Computed values

Sc₂IrNi [Fm-3m] by r2SCAN → heat of formation -0.84 eV per atom
ScZrP2 [R-3m] by PET-OMat-S (machine-learned potential) → heat of formation -1.46 eV per atom
laitakarite (Bi₄Se₂S) by HSE06+D3(BJ) → heat of formation -0.31 eV per atom
Fe₂Pt₃Co [P4/mmm] by AM05 (remark: doubtful: it includes the strain energy of another functional's geometry) → heat of formation -0.14 eV per atom
Rh₂BiSbS₂ [P2₁], (2,2) superlattice by MACE-MPA-0 (machine-learned potential) → heat of formation -0.49 eV per atom
IrSnSe [P2₁/c] by PET-OMat-S (machine-learned potential) → heat of formation -0.39 eV per atom
LaGdTa2O8 [P-1], 2 + 2 superlattice by MACE-MPA-0 (machine-learned potential) → heat of formation -3.42 eV per atom
Nb₅Cu [Cmmm] by LDA (remark: doubtful: it includes the strain energy of another functional's geometry) → heat of formation 0.09 eV per atom
Sr2CuO3 [Immm] by MACE-MPA-0 (machine-learned potential) → heat of formation -2.22 eV per atom
LaCl₂I [P2₁/m] by SCAN+rVV10 (remark: doubtful: it includes the strain energy of another functional's geometry) → heat of formation -2.58 eV per atom
ordered ScTe₀.₅S₀.₅ [R3m] by RPA@r2SCAN → heat of formation -1.70 eV per atom
ordered CoVSe₁.₅S₁.₅ [Pm], (1,1) superlattice by LAK (remark: doubtful: it includes the strain energy of another functional's geometry) → heat of formation -0.59 eV per atom